Calculated properties

Compound; Space group; Case; Method; Remark; ΔEf [eV/atom]; lab value
Ba2AgSi; R3m; -; MACE-MPA-0 (machine-learned potential); -; -0.31; -
Ru3Pt5; P4/mmm; -; r2SCAN meta-GGA; -; 0.02; -
Rb3NbSe2Te2; Fmm2; -; HSE06 hybrid DFT; -; -1.08; -
Gd3Ag3SiGe2; P-6; -; SevenNet-0 (machine-learned potential); -; -0.64; -
InSb3S6; P2_1/m; -; MS0; doubtful: it includes the strain energy of another functional's geometry; -0.23; -
Rh8Al; I4/mmm; -; PET-OMAD-S (machine-learned potential); -; -0.19; -
YNiCu; Pmma; -; optPBE-vdW; doubtful: it includes the strain energy of another functional's geometry; -0.38; -
Cd4ZnS3Se2; Cm; -; PET-MAD-S 1.6 (machine-learned potential); -; -0.82; -
SnSO; Imma; -; DFT (PBEsol); -; -0.98; -
Pb3O4; P4_2/mbc; -; MACE-MPA-0 (machine-learned potential); -; -1.20; formation enthalpy = -718.4 kJ/mol (298.15 K)
Zr3Ti3SiAs2; P-62m; -; DFT-LDA; doubtful: it includes the strain energy of another functional's geometry; -1.04; -
Cs2Li2TiSe4; C222; -; SCAN; doubtful: it includes the strain energy of another functional's geometry; -1.49; -
LaTeO4F; C2/m; -; DFT-LDA; doubtful: it includes the strain energy of another functional's geometry; -2.37; -
BeZn3SeTe3; Cm; -; r²SCAN+rVV10; doubtful: it includes the strain energy of another functional's geometry; -0.55; -
SnPt2STe5; Cm; -; HSE06+D3(BJ); doubtful: it includes the strain energy of another functional's geometry; -0.33; -
V4GaGe; P4/mmm; -; PET-OMat-S (machine-learned potential); -; -0.25; -
ScTl5S4; C2/m; sheet, 1 layer; r²SCAN+rVV10; -; -0.83; -
Hf2Ta2AlC3; P6_3/mmc; -; r2SCAN meta-GGA; -; -0.89; -
In2SnSe; I-42d; -; DFT-LDA; doubtful: it includes the strain energy of another functional's geometry; -0.17; -
CaPd4Ga6; P-6m2; -; r2SCAN meta-GGA; -; -0.61; -
SrCaHfBiO6; Cm; -; DFT (PBEsol); -; -2.65; -
TaSi; P2_13; -; PET-OMat-S (machine-learned potential); -; -0.46; -
VWMoGe6; Fmm2; -; DFT (PBEsol); -; -0.17; -
Cs2H4AsPO8; C2; -; r2SCAN meta-GGA; -; -1.75; -
Sr2AuN; P2_1/m; -; DFT-LDA; doubtful: it includes the strain energy of another functional's geometry; -0.78; -
Zr3Se4Te2; C2/m; -; DFT-LDA; doubtful: it includes the strain energy of another functional's geometry; -1.17; -
CsLiAg2Br4; I222; -; r2SCAN meta-GGA; -; -1.26; -
RbBS2; R-3c; -; DFT (PBEsol); -; -0.88; -
RhCo2Ir6; Immm; -; MACE-MPA-0 (machine-learned potential); -; 0.01; -
BaCuBiTe3; P2_1/m; -; r²SCAN+SOC; doubtful: it includes the strain energy of another functional's geometry; -0.77; -
BaCaTe4; P4/nbm; -; DFT (PBEsol); -; -1.13; -
Al2SiSe; I-42d; -; RPA@r²SCAN; -; -0.45; -